Relaxed structures from a DFT study of the reaction N-H* + Ti(OMe)4 → N-Ti(OMe)3* + MeOH (first ligand exchange) on β-Si3N4(0001) with 6.0 NH2 and 6.0 NH per nm²

They can include metastable forms, forms that only their symmetry keeps from distorting, and reference structures, such as a clean host or a free molecule. Many lattices were held, and may come from another functional. Learned potentials proposed many of the starting structures, and made any amorphous part.

A slab (4 C, 57 H, 69 N, 4 O, 45 Si and 1 Ti atoms), relaxed in r2SCAN+rVV10 with the first 60 atoms held:
180
Lattice="13.1581 0 0 -6.5791 11.3953 0 0 0 27.5" pbc="T T F"
H 10.907 0.976 6
H 6.859 1.361 6
H 1.971 1.461 6
H 4.328 4.775 6
H 0.28 5.159 6
H 8.55 5.26 6
H -2.251 8.573 6
H 6.859 8.958 6
H 1.971 9.058 6
H 4.546 1.866 6.36
H -0.657 2.727 6.36
H 9.268 3.005 6.359
H -2.033 5.664 6.36
H 5.922 6.525 6.36
H 2.69 6.803 6.359
H 4.546 9.463 6.36
H -0.657 10.323 6.36
H -3.89 10.602 6.359
N 8.772 0 7.197
Si 10.487 0.212 7.197
Si 7.731 1.378 7.197
Si 1.52 2.207 7.197
N -0.203 2.392 7.197
N 4.609 2.426 7.197
N 8.752 2.779 7.197
N 2.193 3.798 7.197
Si 3.908 4.011 7.197
Si 1.152 5.177 7.197
Si 8.099 6.006 7.197
N -1.97 6.225 7.197
N 6.376 6.19 7.197
N 2.173 6.577 7.197
N -4.386 7.597 7.197
Si -2.672 7.809 7.197
Si 7.731 8.975 7.197
Si 1.52 9.804 7.197
N -0.203 9.989 7.197
N 4.609 10.023 7.197
N -4.406 10.375 7.197
N 4.386 0 8.649
N 10.985 1.02 8.649
N 1.97 1.372 8.649
N 6.782 1.406 8.649
Si 5.059 1.591 8.649
Si -1.152 2.42 8.649
Si 9.251 3.586 8.649
N -2.193 3.798 8.649
N 4.406 4.818 8.649
N 0.203 5.205 8.649
N 8.549 5.171 8.649
Si -1.52 5.39 8.649
Si 5.427 6.218 8.649
Si 2.672 7.384 8.649
N 4.386 7.597 8.649
N -2.173 8.617 8.649
N 1.97 8.969 8.649
N 6.782 9.003 8.649
Si 5.059 9.188 8.649
Si -1.152 10.017 8.649
Si -3.908 11.183 8.649
N 8.772 0 10.132
Si 10.493 0.2 10.103
Si 7.738 1.39 10.102
Si 1.505 2.208 10.102
N -0.22 2.391 10.095
N 4.617 2.414 10.094
N 8.76 2.792 10.094
N 2.192 3.799 10.132
Si 3.913 3.998 10.101
Si 1.159 5.189 10.102
Si 8.085 6.007 10.101
N -1.963 6.211 10.095
N 6.36 6.191 10.094
N 2.18 6.591 10.094
N -4.386 7.598 10.132
Si -2.665 7.797 10.1
Si 7.737 8.989 10.101
Si 1.506 9.805 10.102
N -0.219 9.989 10.094
N 4.617 10.01 10.094
N -4.399 10.39 10.095
N 4.387 0.003 11.646
N 10.991 0.999 11.557
N 1.953 1.377 11.556
N 6.797 1.423 11.556
Si 5.079 1.59 11.557
Si -1.164 2.405 11.557
Si 9.245 3.6 11.556
N 10.964 3.796 11.648
N 4.411 4.803 11.555
N 0.214 5.22 11.556
N 8.53 5.174 11.555
Si -1.506 5.383 11.555
Si 5.414 6.208 11.554
Si 2.666 7.401 11.556
N 4.384 7.598 11.647
N -2.166 8.6 11.554
N 1.95 8.973 11.558
N 6.793 9.02 11.555
Si 5.072 9.186 11.557
Si -1.162 10.008 11.554
Si -3.909 11.201 11.555
N -0.153 2.425 12.934
N 4.561 2.456 12.935
N 8.751 2.728 12.941
N -2.021 6.247 12.936
N 6.42 6.224 12.936
N 2.177 6.522 12.937
N -0.161 10.023 12.939
N 4.555 10.046 12.939
N -4.4 10.322 12.937
Si 10.473 0.228 13.025
Si 7.72 1.365 13.026
Si 1.54 2.212 13.017
Si 3.898 4.028 13.017
Si 1.144 5.162 13.017
Si 8.114 6.01 13.013
Si -2.683 7.821 13.012
Si 7.727 8.962 13.013
Si 1.534 9.808 13.021
N 8.768 0.002 13.18
N 2.194 3.801 13.185
N -4.387 7.598 13.179
H 4.153 1.823 13.622
H 9.52 2.665 13.61
H -0.495 3.1 13.618
H -2.445 5.615 13.616
H 2.938 6.471 13.616
H 6.084 6.907 13.616
H 4.126 9.416 13.619
H -3.639 10.271 13.616
H -0.491 10.726 13.603
N 10.927 1.132 14.415
N 6.721 1.293 14.423
N 2.098 1.375 14.425
N 4.342 4.932 14.424
N 0.141 5.097 14.425
N 8.67 5.173 14.422
N -2.235 8.722 14.418
N 6.72 8.901 14.42
N 2.074 8.972 14.436
H 1.782 0.422 14.546
H 8.359 4.215 14.52
H 5.325 5.135 14.55
H -0.527 5.847 14.547
H 1.771 8.009 14.517
H -1.251 8.937 14.516
H 6.048 9.651 14.513
H 11.906 1.343 14.551
H 6.056 2.031 14.598
H 7.133 0.908 15.265
H 10.448 0.927 15.284
H 2.01 1.906 15.283
H 3.917 4.603 15.282
H 0.645 4.907 15.282
H 8.549 5.693 15.282
H -2.625 8.362 15.28
H 7.229 8.75 15.282
H 1.867 9.489 15.286
H 4.219 8.896 16.06
H 9.997 3.141 16.154
H -1.185 10.773 16.198
H 8.269 3.001 16.551
H 5.214 10.277 16.592
H -0.515 9.242 16.808
O 0.764 10.856 16.832
C 9.285 2.8 16.913
C 4.562 9.464 16.932
C -0.533 10.329 16.959
O 9.462 1.424 17.139
H 5.136 8.8 17.589
O 3.462 9.982 17.638
H 9.451 3.363 17.839
Ti 2.237 11.275 17.804
H -0.945 10.54 17.953
O 8.326 0.035 19.527
H 2.714 10.105 20.787
C 2.005 10.941 20.815
H 1.073 10.596 21.275
H 9.004 0.341 21.441

A slab (3 C, 53 H, 69 N, 3 O, 45 Si and 1 Ti atoms), relaxed in r2SCAN+rVV10 with the first 60 atoms held:
174
Lattice="13.1581 0 0 -6.5791 11.3953 0 0 0 27.5" pbc="T T F"
H 10.907 0.976 6
H 6.859 1.361 6
H 1.971 1.461 6
H 4.328 4.775 6
H 0.28 5.159 6
H 8.55 5.26 6
H -2.251 8.573 6
H 6.859 8.958 6
H 1.971 9.058 6
H 4.546 1.866 6.36
H -0.657 2.727 6.36
H 9.269 3.005 6.359
H -2.033 5.664 6.36
H 5.922 6.525 6.36
H 2.689 6.803 6.359
H 4.546 9.463 6.36
H -0.657 10.323 6.36
H -3.89 10.602 6.359
N 8.772 0 7.197
Si 10.487 0.212 7.197
Si 7.731 1.379 7.197
Si 1.52 2.207 7.197
N -0.203 2.392 7.197
N 4.609 2.426 7.197
N 8.752 2.779 7.197
N 2.193 3.798 7.197
Si 3.908 4.011 7.197
Si 1.152 5.177 7.197
Si 8.099 6.006 7.197
N -1.97 6.225 7.197
N 6.376 6.191 7.197
N 2.173 6.577 7.197
N -4.386 7.597 7.197
Si -2.672 7.809 7.197
Si 7.731 8.975 7.197
Si 1.52 9.804 7.197
N -0.203 9.989 7.197
N 4.609 10.023 7.197
N -4.406 10.375 7.197
N 4.386 0 8.649
N 10.985 1.02 8.649
N 1.97 1.372 8.649
N 6.783 1.406 8.649
Si 5.059 1.591 8.649
Si -1.152 2.42 8.649
Si 9.251 3.586 8.649
N -2.193 3.799 8.649
N 4.406 4.818 8.649
N 0.203 5.205 8.649
N 8.549 5.171 8.649
Si -1.52 5.389 8.649
Si 5.427 6.218 8.649
Si 2.672 7.384 8.649
N 4.386 7.597 8.649
N -2.173 8.617 8.649
N 1.97 8.969 8.649
N 6.782 9.003 8.649
Si 5.059 9.188 8.649
Si -1.152 10.017 8.649
Si -3.908 11.183 8.649
N 8.773 0 10.133
Si 10.494 0.201 10.101
Si 7.737 1.389 10.102
Si 1.506 2.208 10.103
N -0.219 2.392 10.095
N 4.617 2.412 10.094
N 8.76 2.791 10.094
N 2.192 3.799 10.132
Si 3.914 3.998 10.102
Si 1.159 5.189 10.102
Si 8.084 6.007 10.101
N -1.963 6.21 10.094
N 6.36 6.189 10.094
N 2.18 6.591 10.093
N -4.386 7.597 10.134
Si -2.665 7.797 10.101
Si 7.738 8.988 10.101
Si 1.506 9.804 10.101
N -0.219 9.989 10.094
N 4.618 10.011 10.094
N -4.398 10.389 10.094
N 4.386 0.001 11.645
N 10.994 1.002 11.556
N 1.95 1.376 11.556
N 6.795 1.42 11.556
Si 5.074 1.589 11.558
Si -1.159 2.409 11.558
Si 9.246 3.599 11.555
N -2.193 3.797 11.65
N 4.411 4.798 11.554
N 0.215 5.224 11.556
N 8.533 5.174 11.555
Si -1.504 5.384 11.553
Si 5.412 6.203 11.554
Si 2.669 7.399 11.553
N 4.387 7.597 11.643
N -2.163 8.596 11.556
N 1.952 8.972 11.555
N 6.794 9.019 11.555
Si 5.074 9.183 11.554
Si -1.163 10.007 11.555
Si -3.912 11.2 11.555
N -0.151 2.428 12.94
N 4.564 2.453 12.938
N 8.757 2.722 12.938
N -2.037 6.241 12.941
N 6.421 6.222 12.931
N 2.185 6.522 12.934
N -0.159 10.02 12.937
N 4.557 10.045 12.937
N -4.397 10.314 12.933
Si 10.474 0.224 13.014
Si 7.722 1.363 13.019
Si 1.547 2.207 13.026
Si 3.904 4.028 13.028
Si 1.151 5.163 13.021
Si 8.11 6.009 13.013
Si -2.687 7.826 13.017
Si 7.722 8.96 13.016
Si 1.535 9.806 13.015
N 8.771 -0.001 13.182
N 2.196 3.801 13.188
N 8.769 7.596 13.184
H 4.136 1.826 13.623
H 9.519 2.666 13.615
H -0.501 3.087 13.634
H -2.517 5.609 13.587
H 2.95 6.466 13.609
H 6.072 6.884 13.624
H 4.128 9.411 13.612
H -3.636 10.265 13.612
H -0.492 10.708 13.614
H -0.623 5.837 14.304
N 10.923 1.129 14.42
N 6.72 1.291 14.424
N 2.118 1.368 14.417
N 4.346 4.932 14.42
N 0.167 5.195 14.436
N 8.667 5.171 14.426
N -2.239 8.728 14.419
N 6.718 8.897 14.424
N 2.094 8.966 14.42
H 1.83 0.403 14.51
H 11.909 1.325 14.534
H 8.359 4.21 14.521
H 1.779 8.01 14.536
H -1.259 8.945 14.545
H 6.042 9.642 14.534
H 6.038 2.025 14.556
H 5.322 5.113 14.598
H 10.516 0.781 15.278
H 7.209 1.074 15.282
H 1.97 1.889 15.277
H 3.809 4.761 15.262
H 8.503 5.688 15.281
H -2.668 8.416 15.28
H 7.227 8.732 15.283
H 2.008 9.49 15.281
H 3.509 7.092 16.142
Ti 0.635 4.844 16.241
H -2.457 6.129 16.267
H 0.027 1.108 16.55
O 0.684 3.051 16.576
O 2.283 5.509 16.621
H -1.216 2.31 16.964
C 2.913 6.713 16.982
C -0.156 2.05 17.085
O -0.66 5.66 17.155
C -1.969 6.147 17.25
H 2.18 7.479 17.265
H -1.958 7.176 17.628
H 3.577 6.539 17.836
H -2.553 5.528 17.94
H 0.046 1.886 18.15

A slab (3 C, 53 H, 69 N, 3 O, 45 Si and 1 Ti atoms), relaxed in r2SCAN+rVV10 with the first 60 atoms held:
174
Lattice="13.1581 0 0 -6.5791 11.3953 0 0 0 27.5" pbc="T T F"
H 10.907 0.976 6
H 6.859 1.361 6
H 1.971 1.461 6
H 4.328 4.775 6
H 0.28 5.159 6
H 8.55 5.26 6
H -2.251 8.573 6
H 6.859 8.958 6
H 1.971 9.058 6
H 4.546 1.866 6.36
H -0.657 2.727 6.36
H 9.269 3.005 6.359
H -2.033 5.664 6.36
H 5.922 6.525 6.36
H 2.689 6.803 6.359
H 4.546 9.463 6.36
H -0.657 10.323 6.36
H -3.89 10.602 6.359
N 8.772 0 7.197
Si 10.487 0.212 7.197
Si 7.731 1.379 7.197
Si 1.52 2.207 7.197
N -0.203 2.392 7.197
N 4.609 2.426 7.197
N 8.752 2.779 7.197
N 2.193 3.798 7.197
Si 3.908 4.011 7.197
Si 1.152 5.177 7.197
Si 8.099 6.006 7.197
N -1.97 6.225 7.197
N 6.376 6.191 7.197
N 2.173 6.577 7.197
N -4.386 7.597 7.197
Si -2.672 7.809 7.197
Si 7.731 8.975 7.197
Si 1.52 9.804 7.197
N -0.203 9.989 7.197
N 4.609 10.023 7.197
N -4.406 10.375 7.197
N 4.386 0 8.649
N 10.985 1.02 8.649
N 1.97 1.372 8.649
N 6.783 1.406 8.649
Si 5.059 1.591 8.649
Si -1.152 2.42 8.649
Si 9.251 3.586 8.649
N -2.193 3.799 8.649
N 4.406 4.818 8.649
N 0.203 5.205 8.649
N 8.549 5.171 8.649
Si -1.52 5.389 8.649
Si 5.427 6.218 8.649
Si 2.672 7.384 8.649
N 4.386 7.597 8.649
N -2.173 8.617 8.649
N 1.97 8.969 8.649
N 6.782 9.003 8.649
Si 5.059 9.188 8.649
Si -1.152 10.017 8.649
Si -3.908 11.183 8.649
N 8.773 0 10.133
Si 10.494 0.2 10.101
Si 7.737 1.389 10.102
Si 1.506 2.208 10.103
N -0.219 2.392 10.095
N 4.617 2.412 10.094
N 8.76 2.791 10.094
N 2.192 3.799 10.132
Si 3.914 3.998 10.102
Si 1.159 5.189 10.102
Si 8.085 6.006 10.101
N -1.963 6.21 10.094
N 6.361 6.189 10.094
N 2.18 6.591 10.092
N -4.386 7.597 10.134
Si -2.665 7.797 10.101
Si 7.738 8.988 10.102
Si 1.506 9.805 10.101
N -0.219 9.989 10.094
N 4.618 10.011 10.094
N -4.398 10.389 10.094
N 4.385 0 11.646
N 10.993 1.002 11.556
N 1.95 1.377 11.556
N 6.794 1.42 11.556
Si 5.073 1.589 11.557
Si -1.159 2.408 11.558
Si 9.246 3.599 11.555
N 4.412 4.798 11.554
N 0.215 5.224 11.557
N 8.533 5.174 11.555
Si -1.504 5.384 11.554
Si 5.413 6.203 11.554
Si 2.67 7.4 11.552
N 4.387 7.597 11.642
N -2.164 8.596 11.556
N 1.952 8.972 11.554
N 6.794 9.018 11.555
Si 5.075 9.183 11.554
Si -1.164 10.007 11.555
Si -3.913 11.2 11.555
N -2.193 3.797 11.65
N -0.151 2.427 12.941
N 4.563 2.453 12.938
N 8.757 2.721 12.938
N -2.036 6.241 12.941
N 6.422 6.221 12.93
N 2.187 6.521 12.933
N -0.159 10.019 12.937
N 4.558 10.045 12.937
N -4.4 10.315 12.934
Si 10.473 0.223 13.013
Si 7.721 1.362 13.019
Si 1.548 2.208 13.027
Si 3.905 4.028 13.028
Si 1.152 5.164 13.021
Si 8.111 6.009 13.013
Si -2.686 7.826 13.017
Si 7.722 8.96 13.017
Si 1.534 9.805 13.015
N 2.197 3.802 13.189
N 8.77 7.596 13.185
N 2.191 11.394 13.182
H 4.136 1.826 13.623
H 9.519 2.666 13.615
H -0.503 3.085 13.635
H -2.516 5.609 13.587
H 2.953 6.466 13.606
H 6.072 6.882 13.624
H 4.131 9.41 13.614
H -3.64 10.27 13.614
H -0.495 10.704 13.616
H -0.62 5.843 14.306
N 10.921 1.129 14.418
N 6.72 1.292 14.424
N 2.12 1.371 14.419
N 4.351 4.931 14.418
N 0.17 5.201 14.438
N 8.669 5.17 14.425
N -2.239 8.727 14.42
N 6.719 8.892 14.426
N 2.091 8.963 14.42
H 1.826 0.409 14.522
H 11.908 1.322 14.531
H 8.359 4.21 14.523
H 1.776 8.006 14.53
H -1.258 8.939 14.55
H 6.045 9.638 14.543
H 6.038 2.028 14.554
H 5.328 5.112 14.594
H 10.515 0.78 15.277
H 7.209 1.08 15.283
H 1.988 1.899 15.276
H 3.812 4.775 15.261
H 8.514 5.689 15.281
H -2.673 8.42 15.279
H 7.226 8.714 15.284
H 1.996 9.484 15.282
H 3.537 7.13 16.145
Ti 0.66 4.867 16.24
H -2.427 6.159 16.263
H 0.037 1.145 16.497
O 0.725 3.075 16.585
O 2.304 5.549 16.607
H -1.205 2.361 16.87
C -0.156 2.082 17.037
C 2.934 6.749 16.978
O -0.638 5.676 17.159
C -1.956 6.137 17.254
H 2.2 7.515 17.26
H -1.968 7.147 17.681
H 3.591 6.57 17.837
H -2.541 5.477 17.904
H -0.009 1.898 18.108

A slab (3 C, 53 H, 69 N, 3 O, 45 Si and 1 Ti atoms), relaxed in r2SCAN+rVV10 with the first 60 atoms held:
174
Lattice="13.1581 0 0 -6.5791 11.3953 0 0 0 27.5" pbc="T T F"
H 10.907 0.976 6
H 6.859 1.361 6
H 1.971 1.461 6
H 4.328 4.775 6
H 0.28 5.159 6
H 8.55 5.26 6
H -2.251 8.573 6
H 6.859 8.958 6
H 1.971 9.058 6
H 4.546 1.866 6.36
H -0.657 2.727 6.36
H 9.269 3.005 6.359
H -2.033 5.664 6.36
H 5.922 6.525 6.36
H 2.689 6.803 6.359
H 4.546 9.463 6.36
H -0.657 10.323 6.36
H -3.89 10.602 6.359
N 8.772 0 7.197
Si 10.487 0.212 7.197
Si 7.731 1.379 7.197
Si 1.52 2.207 7.197
N -0.203 2.392 7.197
N 4.609 2.426 7.197
N 8.752 2.779 7.197
N 2.193 3.798 7.197
Si 3.908 4.011 7.197
Si 1.152 5.177 7.197
Si 8.099 6.006 7.197
N -1.97 6.225 7.197
N 6.376 6.191 7.197
N 2.173 6.577 7.197
N -4.386 7.597 7.197
Si -2.672 7.809 7.197
Si 7.731 8.975 7.197
Si 1.52 9.804 7.197
N -0.203 9.989 7.197
N 4.609 10.023 7.197
N -4.406 10.375 7.197
N 4.386 0 8.649
N 10.985 1.02 8.649
N 1.97 1.372 8.649
N 6.783 1.406 8.649
Si 5.059 1.591 8.649
Si -1.152 2.42 8.649
Si 9.251 3.586 8.649
N -2.193 3.799 8.649
N 4.406 4.818 8.649
N 0.203 5.205 8.649
N 8.549 5.171 8.649
Si -1.52 5.389 8.649
Si 5.427 6.218 8.649
Si 2.672 7.384 8.649
N 4.386 7.597 8.649
N -2.173 8.617 8.649
N 1.97 8.969 8.649
N 6.782 9.003 8.649
Si 5.059 9.188 8.649
Si -1.152 10.017 8.649
Si -3.908 11.183 8.649
Si 10.492 0.2 10.101
Si 7.739 1.389 10.101
Si 1.505 2.208 10.101
N -0.219 2.393 10.094
N 4.616 2.413 10.094
N 8.761 2.791 10.094
N 2.192 3.799 10.132
Si 3.913 3.998 10.1
Si 1.159 5.19 10.102
Si 8.086 6.007 10.101
N -1.961 6.212 10.094
N 6.361 6.19 10.094
N 2.183 6.59 10.095
N -4.385 7.597 10.13
Si -2.664 7.797 10.101
Si 7.739 8.987 10.101
Si 1.505 9.803 10.102
N -0.219 9.988 10.093
N 4.617 10.009 10.095
N -4.4 10.39 10.094
N 2.193 11.393 10.126
N 4.384 0.001 11.643
N 10.991 1.002 11.552
N 1.953 1.378 11.555
N 6.795 1.422 11.552
Si 5.078 1.586 11.555
Si -1.163 2.406 11.556
Si 9.246 3.601 11.556
N -2.193 3.798 11.648
N 4.412 4.8 11.555
N 0.216 5.225 11.558
N 8.532 5.175 11.555
Si -1.506 5.385 11.557
Si 5.418 6.205 11.555
Si 2.669 7.401 11.556
N -2.168 8.6 11.555
N 1.947 8.968 11.559
N 6.796 9.014 11.555
Si 5.078 9.184 11.555
Si -1.166 10.007 11.552
Si -3.913 11.2 11.555
N 4.388 7.596 11.651
N -0.157 2.415 12.937
N 4.571 2.449 12.939
N 8.747 2.731 12.939
N 6.423 6.217 12.938
N -2.021 6.251 12.938
N 2.193 6.516 12.948
N -0.164 10.026 12.933
N 4.569 10.056 12.934
N -4.408 10.326 12.938
Si 10.475 0.233 13.018
Si 7.72 1.365 13.019
Si 1.536 2.207 13.019
Si 3.901 4.016 13.013
Si 1.146 5.156 13.018
Si 8.118 6.008 13.017
Si -2.683 7.826 13.018
Si 7.723 8.964 13.019
Si 1.529 9.82 13.017
N 8.772 0.004 13.152
N 2.196 3.797 13.18
N -4.388 7.599 13.181
H 4.161 1.815 13.627
H 9.507 2.674 13.62
H -0.506 3.076 13.631
H -2.454 5.617 13.613
H 2.988 6.4 13.583
H 6.092 6.911 13.61
H -3.65 10.281 13.621
H -0.498 10.711 13.612
H 4.231 9.423 13.656
H 1.886 7.96 14.309
N 10.891 1.124 14.432
N 6.742 1.265 14.433
N 2.102 1.379 14.427
N 4.344 4.928 14.419
N 0.139 5.09 14.419
N 8.68 5.176 14.425
N -2.239 8.731 14.421
N 6.727 8.88 14.429
H 5.331 5.117 14.534
H -0.554 5.82 14.522
H -1.261 8.957 14.543
N 1.98 8.974 14.455
H 1.785 0.428 14.561
H 11.869 1.304 14.612
H 6.089 2.007 14.635
H 8.377 4.22 14.553
H 6.075 9.627 14.626
H 10.391 0.824 15.263
H 7.245 0.94 15.252
H 2.028 1.916 15.281
H 3.931 4.582 15.277
H 0.628 4.912 15.286
H 8.615 5.709 15.282
H -2.662 8.413 15.283
H 7.218 8.598 15.267
H 4.811 7.217 15.889
H -0.083 7.45 16.2
Ti 2.383 9.513 16.219
O 2.223 11.31 16.504
O 4.07 8.991 16.651
C 4.658 7.73 16.846
H 8.639 1.827 17.233
C 0.149 7.738 17.234
H 5.631 7.853 17.337
O 1.272 8.576 17.281
H 4.027 7.1 17.489
C 8.68 0.793 17.597
H -0.723 8.249 17.659
H 0.334 6.83 17.82
H 7.765 0.587 18.166
H 9.54 0.7 18.272

A slab (3 C, 53 H, 69 N, 3 O, 45 Si and 1 Ti atoms), relaxed in r2SCAN+rVV10 with the first 60 atoms held:
174
Lattice="13.1581 0 0 -6.5791 11.3953 0 0 0 27.5" pbc="T T F"
H 10.907 0.976 6
H 6.859 1.361 6
H 1.971 1.461 6
H 4.328 4.775 6
H 0.28 5.159 6
H 8.55 5.26 6
H -2.251 8.573 6
H 6.859 8.958 6
H 1.971 9.058 6
H 4.546 1.866 6.36
H -0.657 2.727 6.36
H 9.268 3.005 6.359
H -2.033 5.664 6.36
H 5.922 6.525 6.36
H 2.69 6.803 6.359
H 4.546 9.463 6.36
H -0.657 10.323 6.36
H -3.89 10.602 6.359
N 8.772 0 7.197
Si 10.487 0.212 7.197
Si 7.731 1.378 7.197
Si 1.52 2.207 7.197
N -0.203 2.392 7.197
N 4.609 2.426 7.197
N 8.752 2.779 7.197
N 2.193 3.798 7.197
Si 3.908 4.011 7.197
Si 1.152 5.177 7.197
Si 8.099 6.006 7.197
N -1.97 6.225 7.197
N 6.376 6.19 7.197
N 2.173 6.577 7.197
N -4.386 7.597 7.197
Si -2.672 7.809 7.197
Si 7.731 8.975 7.197
Si 1.52 9.804 7.197
N -0.203 9.989 7.197
N 4.609 10.023 7.197
N -4.406 10.375 7.197
N 4.386 0 8.649
N 10.985 1.02 8.649
N 1.97 1.372 8.649
N 6.782 1.406 8.649
Si 5.059 1.591 8.649
Si -1.152 2.42 8.649
Si 9.251 3.586 8.649
N -2.193 3.798 8.649
N 4.406 4.818 8.649
N 0.203 5.205 8.649
N 8.549 5.171 8.649
Si -1.52 5.39 8.649
Si 5.427 6.218 8.649
Si 2.672 7.384 8.649
N 4.386 7.597 8.649
N -2.173 8.617 8.649
N 1.97 8.969 8.649
N 6.782 9.003 8.649
Si 5.059 9.188 8.649
Si -1.152 10.017 8.649
Si -3.908 11.183 8.649
N 8.773 0 10.132
Si 10.494 0.2 10.102
Si 7.738 1.389 10.102
Si 1.505 2.208 10.102
N -0.219 2.393 10.094
N 4.616 2.413 10.094
N 8.76 2.792 10.095
N 2.193 3.798 10.134
Si 3.914 3.998 10.102
Si 1.159 5.189 10.101
Si 8.085 6.006 10.101
N -1.963 6.212 10.094
N 6.361 6.189 10.094
N 2.181 6.59 10.094
N -4.386 7.597 10.133
Si -2.665 7.798 10.102
Si 7.738 8.988 10.102
Si 1.505 9.805 10.103
N -0.219 9.99 10.094
N 4.619 10.01 10.093
N -4.4 10.39 10.094
N 4.386 0 11.646
N 10.996 1 11.556
N 1.947 1.375 11.557
N 6.795 1.42 11.555
Si 5.076 1.586 11.555
Si -1.165 2.409 11.554
Si 9.244 3.598 11.558
N 10.963 3.799 11.65
N 4.413 4.801 11.556
N 0.214 5.217 11.556
N 8.53 5.172 11.556
Si -1.506 5.386 11.555
Si 5.416 6.207 11.555
Si 2.666 7.404 11.554
N 4.386 7.596 11.643
N -2.167 8.599 11.556
N 1.95 8.974 11.555
N 6.795 9.018 11.555
Si 5.074 9.183 11.554
Si -1.161 10.006 11.557
Si -3.911 11.198 11.556
N -0.157 2.444 12.94
N 4.551 2.45 12.932
N 8.753 2.716 12.94
N -2.019 6.249 12.938
N 6.422 6.222 12.937
N 2.176 6.523 12.933
N -0.158 10.013 12.938
N 4.555 10.041 12.934
N -4.402 10.322 12.938
Si 10.474 0.219 13.021
Si 7.715 1.354 13.025
Si 1.54 2.213 13.017
Si 3.898 4.027 13.017
Si 1.148 5.166 13.014
Si 8.116 6.01 13.014
Si -2.68 7.825 13.019
Si 7.725 8.961 13.016
Si 1.536 9.799 13.027
N 2.193 3.802 13.185
N -4.385 7.598 13.182
N 2.193 11.392 13.186
H 4.133 1.816 13.614
H 9.495 2.694 13.638
H -0.465 3.172 13.589
H -2.447 5.616 13.616
H 2.924 6.497 13.626
H 6.084 6.906 13.616
H 4.127 9.406 13.61
H -3.641 10.271 13.617
H -0.487 10.697 13.623
H 11.948 1.42 14.301
N 10.998 1.054 14.435
N 6.701 1.275 14.415
N 2.093 1.375 14.423
N 4.346 4.924 14.427
N 0.145 5.102 14.427
N 8.676 5.171 14.421
N -2.241 8.725 14.426
N 6.719 8.899 14.421
N 2.097 8.97 14.423
H 1.78 0.42 14.547
H 6.015 2.012 14.515
H 8.352 4.22 14.544
H 5.33 5.128 14.544
H -0.528 5.851 14.53
H 6.05 9.65 14.537
H 1.764 8.036 14.607
H -1.264 8.948 14.559
H 7.23 1.138 15.272
H 2.019 1.905 15.281
H 3.937 4.575 15.284
H 0.676 4.973 15.28
H 8.591 5.702 15.278
H -2.672 8.406 15.283
H 7.216 8.71 15.282
H 2.213 9.526 15.263
H 4.361 8.639 16.127
Ti 10.457 0.854 16.24
H 7.475 3.204 16.509
O 8.877 1.708 16.553
H 0.048 2.939 16.576
O 3.621 10.492 16.63
C 4.352 9.342 16.969
C 8.352 2.89 17.092
H 9.087 3.704 17.072
O 11.808 1.555 17.161
H 5.39 9.587 17.231
C -0.201 2.301 17.433
H 0.643 1.633 17.639
H 3.886 8.85 17.832
H 8.035 2.729 18.13
H -0.365 2.937 18.311
